{"formula": "(CH₃)₂NNH₂ on Ru(0001) with preadsorbed ethylbenzene (1.3 molecules/nm²)", "case": "1.59 nm² cell, PhEt: ethylbenzene", "xc": "rev-vdW-DF2", "remark": "this method missed its lab check on clean surfaces; the clean surface's cell may differ in width", "change in adsorption energy from the clean surface (positive if weaker) [eV]": 0.38}